When Y6LaSbO12 [R-3] is calculated with PBEsol (remark: doubtful: the cell and its end members may not have kept one structure), the Y3SbO6–Y3LaO6 mixing energy (R-3 endmembers as reference) is 7.929 meV/atom.